In-Ga-O in the amorphous phase (In:Ga at. ratio 3:1), O vacancy holding one H (charge 0; as H on metal; the missing O was bonded to 2 In and 1 Ga; nearest metals In at 2.0 Å, In at 2.1 Å, In at 3.4 Å, In at 3.5 Å and In at 3.7 Å) by HSE06 hybrid DFT (remark: not checked against measurements; a learned potential made the glass) => excess energy over the mean of the next higher and next lower charge states (positive means never the ground state) 1.31 eV
In-Ga-Zn oxide (amorphous, 1:3:2 metal atomic ratio), O vacancy holding one H (charge 0; as H on metal; the missing O was bonded to 1 In, 1 Ga and 1 Zn; nearest metals Zn at 1.9 Å, In at 2.2 Å, Ga at 2.9 Å, Zn at 3.3 Å and Zn at 3.7 Å) by HSE06 hybrid DFT (remark: not checked against measurements; a learned potential made the glass) => excess energy over the mean of the next higher and next lower charge states (positive means never the ground state) 1.50 eV
InGaZnO4 in the amorphous phase, O vacancy (charge +1; the missing O was bonded to 2 In and 2 Zn; nearest metals In at 2.1 Å, Zn at 2.4 Å, In at 2.4 Å, Zn at 2.8 Å and Zn at 3.8 Å) by HSE06 hybrid DFT (remark: not checked against measurements; a learned potential made the glass; it may ionize in a larger cell) => excess energy over the mean of the next higher and next lower charge states (positive means never the ground state) 0.73 eV
In-Ga-O in the amorphous phase (In:Ga at. ratio 1:5), O vacancy holding one H (charge 0; as H on metal; the missing O was bonded to 3 Ga; nearest metals Ga at 1.7 Å, Ga at 1.9 Å, Ga at 2.2 Å, In at 3.1 Å and Ga at 3.4 Å) by HSE06 hybrid DFT (remark: not checked against measurements; a learned potential made the glass) => excess energy over the mean of the next higher and next lower charge states (positive means never the ground state) 0.88 eV
In-Ga-O in the amorphous phase (In:Ga at. ratio 2:1), O vacancy holding one H (charge 0; as H on metal; the missing O was bonded to 2 In and 1 Ga; nearest metals In at 1.9 Å, In at 2.0 Å, Ga at 2.7 Å, In at 3.4 Å and In at 3.6 Å) by HSE06 hybrid DFT (remark: not checked against measurements; a learned potential made the glass; it may ionize in a larger cell) => excess energy over the mean of the next higher and next lower charge states (positive means never the ground state) 1.18 eV
amorphous Ga-Zn oxide (Ga:Zn = 1:5), O vacancy holding one H (charge 0; as H on metal; the missing O was bonded to 4 Zn; nearest metals Zn at 1.9 Å, Zn at 1.9 Å, Zn at 1.9 Å, Zn at 2.7 Å and Zn at 2.9 Å) by HSE06 hybrid DFT (remark: not checked against measurements; a learned potential made the glass; it may ionize in a larger cell) => excess energy over the mean of the next higher and next lower charge states (positive means never the ground state) 0.46 eV
In-Ga-Zn oxide (amorphous, 1:1:2 metal atomic ratio), O vacancy (charge +1; the missing O was bonded to 2 In and 2 Zn; nearest metals Zn at 1.8 Å, In at 2.2 Å, In at 2.5 Å, Zn at 2.6 Å and Ga at 3.3 Å) by HSE06 hybrid DFT (remark: not checked against measurements; a learned potential made the glass) => excess energy over the mean of the next higher and next lower charge states (positive means never the ground state) 0.53 eV
amorphous In-Ga-Zn oxide (In:Ga:Zn = 2:1:2), O vacancy (charge +1; the missing O was bonded to 1 In and 3 Zn; nearest metals Zn at 1.5 Å, Zn at 2.1 Å, In at 2.5 Å, Zn at 3.5 Å and Ga at 3.6 Å) by HSE06 hybrid DFT (remark: not checked against measurements; a learned potential made the glass; it may ionize in a larger cell) => excess energy over the mean of the next higher and next lower charge states (positive means never the ground state) 0.62 eV